First-principles data

r²SCAN, for the best-conducting or the mean polarisation predicts that CuAl6Ge2 (P-62m) has a lowest plasmon energy (best-conducting or mean polarization) of 16.62 eV. r²SCAN, for the best-conducting or the mean polarisation gives Ca₂Zn₁₇ (No. 166) a lowest plasmon energy (best-conducting or mean polarization) of 12.00 eV. r²SCAN, for the best-conducting or the mean polarisation gives N₄Nb₂Ta (No. 123) a lowest plasmon energy (best-conducting or mean polarization) of 1.80 eV. r²SCAN, for the best-conducting or the mean polarisation gives La₄O₂₇Ti₂W₇ (No. 65) (wavelength: 633, thickness: 10) a lowest plasmon energy (best-conducting or mean polarization) of 2.17 eV. r²SCAN, for the best-conducting or the mean polarisation predicts that YCCl (C2/m) has a lowest plasmon energy (best-conducting or mean polarization) of 2.56 eV. r²SCAN+rVV10, for the best-conducting or the mean polarisation predicts that BrSTi (No. 59) (remark: above a zero of ε1 at 0.83 eV that is too damped to count) has a lowest plasmon energy (best-conducting or mean polarization) of 20.83 eV. r²SCAN, for the best-conducting or the mean polarisation predicts that AuCaCu₄ (No. 216) (remark: above a zero of ε1 at 4.82 eV that is too damped to count) has a lowest plasmon energy (best-conducting or mean polarization) of 9.20 eV. PBEsol, for the best-conducting or the mean polarisation gives TiMoRe2 (Fm-3m) (wavelength: 633, thickness: 10) (remark: above a zero of ε1 at 0.61 eV that is too damped to count) a lowest plasmon energy (best-conducting or mean polarization) of 12.65 eV. r²SCAN, for the best-conducting or the mean polarisation gives Ca₄N₃Zr (No. 11) (wavelength: 633, thickness: 10) (remark: above a zero of ε1 at 1.51 eV that is too damped to count) a lowest plasmon energy (best-conducting or mean polarization) of 11.86 eV. r²SCAN, for the best-conducting or the mean polarisation predicts that Sc3Zr3TaN8 (C2/m) has a lowest plasmon energy (best-conducting or mean polarization) of 1.78 eV. r²SCAN+rVV10, for the best-conducting or the mean polarisation predicts that ordered K₀.₅Li₀.₅BaAgTe₃ (No. 59) has a lowest plasmon energy (best-conducting or mean polarization) of 2.12 eV. r²SCAN, for the best-conducting or the mean polarisation predicts that KBa3Ta4O12 (Im-3m) has a lowest plasmon energy (best-conducting or mean polarization) of 2.11 eV. r²SCAN, for the best-conducting or the mean polarisation gives 3R-TaS2 (R3m) (wavelength: 633, thickness: 10) a lowest plasmon energy (best-conducting or mean polarization) of 1.16 eV and an interband onset energy (interband ε₂ = 1, best-conducting or average polarisation) of 1.96 eV. r²SCAN, for the best-conducting or the mean polarisation predicts that In₃Li₃Pt₂ (No. 115) (wavelength: 633, thickness: 10) (remark: above a zero of ε1 at 2.54 eV that is too damped to count) has a lowest plasmon energy (best-conducting or mean polarization) of 12.71 eV. r²SCAN, for the best-conducting or the mean polarisation gives In2AlO2 (P-3m1) a lowest plasmon energy (best-conducting or mean polarization) of 6.59 eV. PBEsol, for the best-conducting or the mean polarisation predicts that In3O2 (P-3m1) (wavelength: 633, thickness: 10) has a lowest plasmon energy (best-conducting or mean polarization) of 4.71 eV. r²SCAN, for the best-conducting or the mean polarisation predicts that Ba₃C₆F₂N (No. 160) has a lowest plasmon energy (best-conducting or mean polarization) of 1.94 eV. r²SCAN, for the best-conducting or the mean polarisation gives Ti5Ge3 (P63/mcm) (remark: above a zero of ε1 at 0.97 eV that is too damped to count) a lowest plasmon energy (best-conducting or mean polarization) of 18.46 eV. r²SCAN, for the best-conducting or the mean polarisation predicts that Ca₃Si₄Y (No. 25) (remark: above a zero of ε1 at 1.19 eV that is too damped to count) has a lowest plasmon energy (best-conducting or mean polarization) of 13.54 eV. r²SCAN, for the best-conducting or the mean polarisation gives CuLi₄Si₂Zn (No. 122) a lowest plasmon energy (best-conducting or mean polarization) of 1.74 eV. r²SCAN, for the best-conducting or the mean polarisation predicts that TiW6Re3 (P4/nmm) (remark: above a zero of ε1 at 0.39 eV that is too damped to count) has a lowest plasmon energy (best-conducting or mean polarization) of 16.09 eV. r²SCAN, for the best-conducting or the mean polarisation gives Se₂Sn₂W (No. 194) (remark: above a zero of ε1 at 0.73 eV that is too damped to count) a lowest plasmon energy (best-conducting or mean polarization) of 18.27 eV. r²SCAN, for the best-conducting or the mean polarisation predicts that PtAlSi (F-43m) has a lowest plasmon energy (best-conducting or mean polarization) of 2.33 eV. r²SCAN, for the best-conducting or the mean polarisation gives MgCu2HgSn2 (P-4m2) a lowest plasmon energy (best-conducting or mean polarization) of 12.42 eV. r²SCAN, for the best-conducting or the mean polarisation predicts that Hf₂LuMgN₄ (No. 119) has a lowest plasmon energy (best-conducting or mean polarization) of 1.95 eV. r²SCAN, for the best-conducting or the mean polarisation gives IrY₂Zr (No. 62) (wavelength: 633, thickness: 10) (remark: above a zero of ε1 at 1.45 eV that is too damped to count) a lowest plasmon energy (best-conducting or mean polarization) of 13.62 eV. r²SCAN, for the best-conducting or the mean polarisation gives Cu₁₁GeSe₁₆Zn₄ (No. 160) (wavelength: 555, thickness: 200) a lowest plasmon energy (best-conducting or mean polarization) of 1.95 eV. r²SCAN, for the best-conducting or the mean polarisation gives Cu2In3Sn (Fmm2) a lowest plasmon energy (best-conducting or mean polarization) of 12.31 eV. r²SCAN+rVV10, for the best-conducting or the mean polarisation predicts that S₄SnY₅ (No. 87) (remark: above a zero of ε1 at 1.65 eV that is too damped to count) has a lowest plasmon energy (best-conducting or mean polarization) of 16.84 eV. r²SCAN, for the best-conducting or the mean polarisation gives Al₄LiPd₂ (No. 227) a lowest plasmon energy (best-conducting or mean polarization) of 2.40 eV. r²SCAN, for the best-conducting or the mean polarisation predicts that Cu3Zn2S5 (R3m) has a lowest plasmon energy (best-conducting or mean polarization) of 2.15 eV. r²SCAN, for the best-conducting or the mean polarisation gives BaC₃F (No. 164) a lowest plasmon energy (best-conducting or mean polarization) of 3.11 eV.